Calculated properties

formula  symmetry  system  method  remark  defect formation enthalpy ΔH$_{f}$ [eV]
ZnHgSe$_{2}$  R3m  neutral point defect Hg$_{\mathrm{Zn}}$, pure-element reservoirs, 28-atom supercell  rSCAN  doubtful: it includes the strain energy of another functional's geometry  1.07
ZnCdMg$_{2}$Te$_{4}$  P3m1  neutral point defect v$_{\mathrm{Cd}}$, pure-element reservoirs, 32-atom supercell  WC  doubtful: it includes the strain energy of another functional's geometry  2.27